reaction chd* → cyclo[CH2CHCHCHCHCH]* + H* on Ru(0001) precovered with 1.9 chd per nm², 1.59 nm² cell, chd: 1,3-cyclohexadiene; rev-vdW-DF2 (remark: this method missed its lab check on clean surfaces' barriers; any barrier to entering the layer is left out); transition-state energy relative to the gas-phase reactant -1.91 eV
surface reaction SiH$_{2}$Cl$_{2}$* → SiHCl$_{2}$* + H* over Si-terminated CoSi$_{2}$(111) with a preadsorbed ethylcyclopentadienyl density of 3.4 per nm², surface cell area 1.49 nm²; RPBE//rev-vdW-DF2 (remark: the layer has a lower arrangement that the search missed; the barrier may be too high, as the path starts above the reactants' lowest state; DFT didn't follow the whole path); transition-state energy relative to the gas-phase reactant 1.07 eV
reaction SiH3CH3* → CH3* + SiH3* on Ni/Si-terminated NiSi(111) precovered with 1.9 Me-amd per nm², 1.54 nm² cell, Me-amd: N,N'-dimethylacetamidinate; RPBE//rev-vdW-DF2 (remark: the barrier may be too high, as the path starts above the reactants' lowest state; the layer rearranges into a higher form than its reference, and a lower one may exist; the search may have missed a lower arrangement of the layer; only an estimate, as no saddle converged); transition-state energy relative to the gas-phase reactant 1.90 eV
MoF$_{6}$(a) → MoF$_{5}$(a) + F(a) on Si-terminated t-MoSi$_{2}$(112) predosed to a coverage of 6.5 Cl atoms/nm², surface cell area 1.24 nm²; rev-vdW-DF2 (remark: this method missed its lab check on clean surfaces' barriers; the surface itself rearranges; the layer rearranges into a higher form than its reference, and a lower one may exist; may include a further rebuilding of the surface; any barrier to entering the layer is left out); transition-state energy relative to the gas-phase reactant -0.77 eV
the reaction CH3CH2OH* → CH2CH2OH* + H* on Ir(111) precovered with 3.1 acac per nm², 1.61 nm² cell, acac: acetylacetonate; RPBE//rev-vdW-DF2 (remark: the layer has a lower arrangement that the search missed; the layer rearranges into a higher form than its reference, and a lower one may exist; the search may have missed a lower arrangement of the layer); transition-state energy relative to the gas-phase reactant 2.41 eV
CH$_{3}$CH$_{2}$I* → CH$_{2}$CH$_{2}$I* + H* on Mo(110) precovered with 5.3 I/nm², surface cell area 1.12 nm²; rev-vdW-DF2 (remark: this method missed its lab check on clean surfaces' barriers; the barrier may be too high, as the path starts above the reactants' lowest state; any barrier to entering the layer is left out; the saddle is mainly another motion than the bond's breaking; further bonds break past the saddle); transition-state energy relative to the gas-phase reactant -0.22 eV
reaction Co(iPr-dad)2* → Co(CH3CH(CH3)NCHCNCH(CH3)CH3)(iPr-dad)* + H* on Co/Si-terminated CoSi(100) precovered with 10.2 H per nm², 1.56 nm² cell, iPr-dad: 1,4-diisopropyl-1,4-diazabutadiene; rev-vdW-DF2 (remark: this method missed its lab check on clean surfaces' barriers; any barrier to entering the layer is left out); transition-state energy relative to the gas-phase reactant 0.24 eV
the reaction Al(C2H5)3* → Al(C2H5)2* + C2H5* on Al/Ir-terminated IrAl(110) precovered with 2.9 PF3 per nm², 1.02 nm² cell; rev-vdW-DF2 (remark: this method missed its lab check on clean surfaces' barriers; the barrier may be far too high, as the path may not begin at the reactant's lowest pose; the saddle has no imaginary mode on a rigid slab); transition-state energy relative to the gas-phase reactant -0.87 eV
reaction Rh(C2H4)2(acac)* → Rh(C2H4)2* + acac* on Rh(111) precovered with 5.1 C2H5 per nm², 1.57 nm² cell, acac: acetylacetonate; RPBE//rev-vdW-DF2 (remark: DFT didn't follow the whole path); transition-state energy relative to the gas-phase reactant 4.42 eV
the reaction Cu(hfac)(cod)* → Cu(hfac)* + cod* on Al-terminated θ-CuAl2(001) precovered with 1.6 CH3CH(CH2)CH3 per nm², 1.83 nm² cell, cod: 1,5-cyclooctadiene, hfac: hexafluoroacetylacetonate; r2SCAN+rVV10//rev-vdW-DF2 (remark: the same calculation in rev-vdW-DF2 missed its lab check on clean surfaces' barriers; the layer has a lower arrangement that the search missed; the saddle has no imaginary mode on a rigid slab; the surface itself rearranges; the layer rearranges into a lower form than its reference; further bonds break past the saddle); transition-state energy relative to the gas-phase reactant -2.39 eV
reaction AlH3(N(CH3)3)* → AlH2(N(CH3)3)* + H* on Al-terminated Al3Ti(110) precovered with 3.6 N(CH3)2 per nm², surface cell area 1.4 nm²; rev-vdW-DF2 (remark: this method missed its lab check on clean surfaces' barriers; the layer rearranges into a higher form than its reference, and a lower one may exist; any barrier to entering the layer is left out); transition-state energy relative to the gas-phase reactant -0.16 eV
SiH$_{2}$I$_{2}$* dissociation into SiH$_{2}$I* and I* on Si-terminated NbSi$_{2}$(10$\bar{1}$2) with 16.3 preadsorbed F atoms per nm², surface cell area 1.53 nm²; rev-vdW-DF2 (remark: this method missed its lab check on clean surfaces' barriers; the layer has a lower arrangement that the search missed; the surface itself rearranges; the layer rearranges into a higher form than its reference, and a lower one may exist; may include a further rebuilding of the surface; only an estimate, as no saddle converged); transition-state energy relative to the gas-phase reactant 1.95 eV
reaction NiCp(NO)* → Ni(Cp)* + NO* on Ni-terminated δ-Ni2Si(100) (axes b < a < c) precovered with 13.4 Si per nm², surface cell area 1.05 nm²; optB88-vdW//rev-vdW-DF2 (remark: the same calculation in rev-vdW-DF2 missed its lab check on clean surfaces' barriers); transition-state energy relative to the gas-phase reactant -2.30 eV
the reaction Al(CH3CH(CH2)CH3)2(iPr-amd)* → Al(CH3CH(CH2)CH3)(iPr-amd)* + CH3CH(CH2)CH3* on Al/Cu-terminated η2-CuAl(001) (axes b < c < a), iPr-amd: N,N'-diisopropylacetamidinate; RPBE//rev-vdW-DF2; transition-state energy relative to the gas-phase reactant 1.48 eV
reaction SiH3CH3* → CH3* + SiH3* on Ru/Si-terminated CsCl-type RuSi(110) precovered with 7.2 Cl per nm², surface cell area 0.97 nm²; r2SCAN+rVV10//rev-vdW-DF2 (remark: the same calculation in rev-vdW-DF2 missed its lab check on clean surfaces' barriers; the barrier may be too high, as the path starts above the reactants' lowest state; the surface itself rearranges; the layer rearranges into a higher form than its reference, and a lower one may exist); transition-state energy relative to the gas-phase reactant 0.55 eV; ΔE$_{TS}$ relative to the clean surface (gas-phase reference for both) 0.96 eV
reaction AlH3(N(CH3)3)* → AlH2(N(CH3)3)* + H* on Al-terminated Al3Ta(110) precovered with 7.2 CH3 per nm², surface cell area 1.4 nm²; rev-vdW-DF2 (remark: this method missed its lab check on clean surfaces' barriers; the layer has a lower arrangement that the search missed; any barrier to entering the layer is left out; only an estimate, as no saddle converged); transition-state energy relative to the gas-phase reactant -1.06 eV
reaction Si3H8* → SiH3SiH2SiH2* + H* on Si-terminated C54-TiSi2(111) precovered with 3.9 (Cp) per nm², surface cell area 1.82 nm²; rev-vdW-DF2 (remark: this method missed its lab check on clean surfaces' barriers; the layer has a lower arrangement that the search missed; the barrier may be too high, as the path starts above the reactants' lowest state; the barrier may be too low, as DFT didn't follow the whole path); transition-state energy relative to the gas-phase reactant 1.25 eV
WO$_{2}$Cl$_{2}$* → WOCl$_{2}$* + O* on the Si-terminated tetragonal WSi$_{2}$(112) surface with 4.0 N(CH$_{3}$)$_{2}$/nm² preadsorbed, surface cell area 1.24 nm²; r2SCAN+rVV10//rev-vdW-DF2 (remark: the same calculation in rev-vdW-DF2 missed its lab check on clean surfaces' barriers; the surface itself rearranges; the layer rearranges into a higher form than its reference, and a lower one may exist; any barrier to entering the layer is left out); transition-state energy relative to the gas-phase reactant -0.92 eV
Si$_{2}$Cl$_{6}$* dissociation into SiCl$_{2}$SiCl$_{3}$* and Cl* on Si-terminated NiSi$_{2}$(111) with 15.6 preadsorbed Ni atoms per nm², surface cell area 1.15 nm²; RPBE//rev-vdW-DF2 (remark: the saddle is mainly another motion than the bond's breaking); transition-state energy relative to the gas-phase reactant 0.90 eV